Calculations on a substitutional Ta dopant in Si (silicon) (q = +1, with off-site relaxation of the tantalum atom) with DFT-PBEsol (remark: from a small supercell, whose images affect the defect strongly) yield a smallest eigenvalue of the on-site force-constant matrix of Ta of 7.3 eV/Å², an on-site force constant of Ta along the intermediate principal axis of 18.4 eV/Å² and an on-site force constant of Ta along the stiffest direction of 18.4 eV/Å².
Calculations on Ta on Ga's site in β-Ga2O3 [C2/m] (octahedral Ga site, charge +2) with DFT-r2SCAN yield a smallest eigenvalue of the on-site force-constant matrix of Ta of 26.6 eV/Å², an on-site force constant of Ta along the intermediate principal axis of 31.5 eV/Å² and an on-site force constant of Ta along the stiffest direction of 36.3 eV/Å².
With DFT-r2SCAN, we obtain for Ta replacing Sn in rutile tin dioxide [P4_2/mnm] (net charge +1 e) a smallest eigenvalue of the on-site force-constant matrix of Ta of 21.4 eV/Å², an on-site force constant of Ta along the intermediate principal axis of 26.6 eV/Å² and an on-site force constant of Ta along the stiffest direction of 34.9 eV/Å².